Simulation summary

MnFe5Co2 [Cmm2], (0 1 0) facet, 3.9 Å film by GGA-PBEsol (remark: doubtful) → average nearest-neighbour interatomic distance 2.342 angstrom, film thickness t from the outermost nuclear positions 1.995 angstrom, shortest interatomic contact 2.136 angstrom
LaScPt2Ge2 [P-3m1] by r²SCAN → formation energy from the elements -1.21 eV/atom
NiAu3 [I4/mmm], Pd_Au (site 3 of 3), 8.33% Pd by GGA-PBEsol → spin polarization near the Fermi level -6.67 %, maximum site-projected spin moment 0.136 Bohr magnetons
HfZr12Zn3 [P4/mmm], Vac_Zr (q = 0) (site 2 of 5), 32-atom cell, from the pure elements by r²SCAN+rVV10 → E_form 1.70 eV